An F atom (bonded to 2 Hf of the surface) of reacted NF3 (split into F2N (on N) and F (on Hf)) on aminated (001) surface of monoclinic HfO2 with 3.8 bridging NH2 and 3.8 bridging OH groups per nm² (coverage 0.95 per nm²) was studied in r2SCAN+rVV10 (remark: the surface is metastable, as it has a lower form; other products may be lower), where its shortest F–Hf_surf bond distance equals 2.10 Å, its length of the longest bond from fluorine to surface hafnium equals 2.17 Å and its vertical offset Δz from the highest non-H atom of the pre-adsorption surface equals -0.2 Å.